DFT results

In the lab, Cu3Al2 (phase not stated) shows a formation enthalpy of -26.2 kcal/mol (298 K). We ran PET-MAD-S 1.6 (machine-learned potential) on Cu3Al2 (space group R-3m) and found that its formation energy from the elements is -0.01 eV per atom.
We ran HSE06 on Mn3Zn2Ga2 (space group C2/m) and found that its theoretical Eg is 0.00 eV.
We ran r2SCAN on TiO (space group Pm) and found that its lattice constant a is 7.652 Å, its unit cell dimension b is 2.862 Å and its unit-cell parameter c is 8.684 Å.
We ran PBEsol on BaFeTeO6 (space group P312) and found that its magnetic moment per atom is 0.22 μB per atom.
When the neutral S vacancy (VS) (site 1 of 2) in ordered HfS0.5Se1.25Te0.25 (space group P3m1) (supercell size: 48 atoms, reference: pure elements) is calculated with rev-vdW-DF2 (remark: doubtful: it includes the strain energy of another functional's geometry), the ΔEf is 4.74 eV.
We ran r2SCAN on the neutral Y vacancy (VY) in Mg3Y3PdAuCu (space group P3) (supercell size: 27 atoms, reference: pure elements) and found that its ΔEf is 2.74 eV.
When the neutral Te vacancy (VTe) in TaW3Se6Te2 (space group P-6m2) (supercell size: 36 atoms, reference: pure elements) is calculated with rVV10, the ΔEf is 2.08 eV.
We ran HSE06 on a neutral native Ba interstitial (Ba_i) in Ba2Al (space group I4/mmm) (27-atom host supercell) and found that its N(E) within ~0.4 eV of EF is 0.703 states/eV per atom.